Simulation summary

According to ωB97X-D3(BJ), the pre-reaction complex for the gas-phase abstraction reaction IrH(CO)$_4$ + O → Ir(CO)$_4$ + OH (multiplicity = 3) has a S$_{rel}$ (298 K, 1 bar, separated reactants as zero) of -100.0 J/(mol K), a d(Ir–O) of the additional bond between the reactants of 2.57 angstrom, an Ir–O Mayer BO (additional inter-reactant bond) of 0.28, a Hirshfeld charge of the first reactant fragment of 0.24 e and a net unpaired spin population on the atoms from the first reactant of 0.42.
According to ωB97X-D3(BJ), the encounter complex in the gas-phase silyl-transfer reaction between InF$_3$ and Si$_2$Cl$_6$ yielding In(SiCl$_3$)F$_2$ and SiCl$_3$F (singlet state) has a S$_{rel}$ (298 K, 1 bar, separated reactants as zero) of -155.7 J/(mol K), a d(In–Cl) of the additional bond between the reactants of 2.59 angstrom, an In–Cl Mayer BO (additional inter-reactant bond) of 0.35 and a Hirshfeld charge of the first reactant fragment of -0.22 e.
At the ωB97X-D3(BJ) level, the reactant complex of the gas-phase protolysis Pt(CH3)2(cod) + HBr → Pt(CH3)(cod)Br + CH4 (singlet; cod: 1,5-cyclooctadiene) shows a S$_{rel}$ (298 K, 1 bar, separated reactants as zero) of -130.9 J/(mol K), a d(Pt–H) of the additional bond between the reactants of 2.16 angstrom, a Pt–H Mayer BO (additional inter-reactant bond) of 0.12 and a Hirshfeld charge of the first reactant fragment of 0.08 e.
At the ωB97X-D3(BJ) level, the product complex of the gas-phase ligand exchange Zr(N(CH3)2)4 + SiH2Cl2 → Zr(N(CH3)2)3Cl + SiH2ClN(CH3)2 (singlet state) shows a S$_{rel}$ (298 K, 1 bar, separated reactants as zero) of -231.9 J/(mol K), a d(N–Si) of the additional bond between the reactants of 2.01 angstrom, a N–Si Mayer BO (additional inter-reactant bond) of 0.57 and a Hirshfeld charge of the first reactant fragment of 0.37 e.
According to ωB97X-D3(BJ), an intermediate of the gas-phase reaction Si(OCH3)3(CH2CH2CH3) + cyclo[NHSiH2NHSiH2] → Si(OCH3)2(CH2CH2CH3)(NHSiH2NHSiH2OCH3) (singlet, with both the old and the new bonds; second reactant: a molecular model of a silazane ring of two Si; surface modeled: silicon nitride) (remark: a structure keeps a stray imaginary mode) has a S$_{rel}$ (298 K, 1 bar, separated reactants as zero) of -225.4 J/(mol K).
At the ωB97X-D3(BJ) level, the pre-reaction complex of the gas-phase oxidative addition NiCl$_2$ + CH$_3$OH → NiH(CH$_3$O)Cl$_2$ (multiplicity = 3) shows a S$_{rel}$ (298 K, 1 bar, separated reactants as zero) of -125.2 J/(mol K), a Hirshfeld charge of the first reactant fragment of -0.23 e and a net unpaired spin population on the atoms from the first reactant of 1.94.
At the ωB97X-D3(BJ) level, the pre-reaction complex for the gas-phase abstraction reaction SiH$_3$N(CH$_3$)$_2$ + Br → SiH$_3$N(CH$_2$)(CH$_3$) + HBr (spin-1/2 state) shows a S$_{rel}$ (298 K, 1 bar, separated reactants as zero) of -120.7 J/(mol K), a d(N–Br) of the additional bond between the reactants of 2.52 angstrom, a N–Br Mayer BO (additional inter-reactant bond) of 0.40, a Hirshfeld charge of the first reactant fragment of 0.22 e and a net unpaired spin population on the atoms from the first reactant of 0.40.
At the ωB97X-D3(BJ) level, the product complex of the gas-phase ligand exchange Rh(hfac)(CO)2 + SiH(CH3)3 → RhH(CO)2 + Si(CH3)3(OC(CF3)(CHC(CF3)(O))) (singlet; hfac: hexafluoroacetylacetonate) shows a S$_{rel}$ (298 K, 1 bar, separated reactants as zero) of -158.4 J/(mol K), a d(C–H) of the additional bond between the reactants of 2.19 angstrom, a C–H Mayer BO (additional inter-reactant bond) of 0.13 and a Hirshfeld charge of the first reactant fragment of -0.10 e.